Simulation summary

When CaAuCu4 [F-43m] is calculated with DFT-PBEsol, the density of states N(E) averaged over approximately E$_{F}$ ± 0.4 eV is 0.419 states/eV per atom. We ran DFT-PBEsol on a neutral Br vacancy in La5Sb3Br [P63/mcm] (36-atom cell) and found that its density of states N(E) averaged over approximately E$_{F}$ ± 0.4 eV is 0.834 states/eV per atom. We ran DFT-PBEsol on a (101)-oriented film of YAuBi$_{2}$ (thickness ≈ 8 Å, indexed as {112} in the underlying tetragonal cell) and found that its length of lattice vector a is 4.622 Å, its cell parameter along the b axis is 10.52 Å, its avg. NN distance r$_{NN}$ is 2.977 Å and its out-of-plane distance between the outermost atoms is 7.541 Å. We ran PET-MAD-S 1.6 (machine-learned potential) on RaSr$_{3}$S$_{4}$ [Cmmm, No. 65] and found that its Hill-averaged shear modulus G$_{H}$ is 31.70 GPa, its VRH-averaged elastic modulus E is 79.41 GPa and its Poisson's ratio from the Hill-averaged bulk and shear moduli is 0.252. We ran DFT-HSE06 on the (010) surface of Zr2N2O [C2/m] (6.4 Å film) and found that its calculated bandgap energy is 2.3 eV. When CaPdNiP$_{2}$ [I$\bar{4}$m2, No. 119] is calculated with DFT-PBEsol, the elastic stiffness constant C$_{33}$ is 232.4 GPa, the elastic stiffness constant C$_{44}$ is 71.28 GPa, the Poisson's ratio from the Hill-averaged bulk and shear moduli is 0.297, the speed of sound (longitudinal, polycrystalline) is 5.977 km s⁻¹, the transverse elastic wave velocity in the polycrystal is 3.213 km s⁻¹ and the Debye temperature Θ$_{D}$ from the average sound velocity is 432.1 K. We ran DFT-r2SCAN on a neutral titanium-on-chromium antisite defect in ZrTi$_{3}$CrC$_{5}$ [R3m, No. 160] (calculated in a cell of 40 atoms) and found that its density of states N(E) averaged over approximately E$_{F}$ ± 0.4 eV is 0.229 states/eV per atom, its spin polarization around the Fermi energy is 34.42 %, its net magnetic moment of the simulation cell (spin only) is 4.756 μB and its maximum local spin moment is 1.809 μB. We ran DFT-HSE06 on the (100) facet of CoPS [Pmn2$_{1}$, No. 31] (t$_{film}$ = 13.4 Å) and found that its calculated bandgap energy is 0.5 eV. In experiments on bulk CoPS (pyrite-type derivative, tetragonal), the band gap is 0.4 eV (298 K). We ran DFT-r2SCAN on a neutral vacant germanium site (next to 2 Hf, 3 Pd and 4 Sc) in Sc$_{2}$HfPd$_{3}$Ge$_{3}$ [Amm2, No. 38] (calculated in a cell of 36 atoms) and found that its density of states N(E) averaged over approximately E$_{F}$ ± 0.4 eV is 0.519 states/eV per atom. When a nitrogen substitutional on oxygen (site 2 of 3) in NaGeSbO$_{5}$ [C2/c, No. 15] (1 in every 20 substituted) is calculated with DFT-r2SCAN, the net magnetic moment of the simulation cell (spin only) is 1 μB and the maximum local spin moment is 0.682 μB. We ran DFT-PBEsol on Zn substituting for Mg (12-fold site) in Mg8YAg4 [C2/m] (1 in 16) and found that its ΔE$_{sub}$ is -0.1 eV. We ran HSE06+D3(BJ) on HgVO$_{3}$ [P$\bar{1}$, No. 2] and found that its calculated lowest direct band-gap energy E$_{dir}$ is 3.111 eV.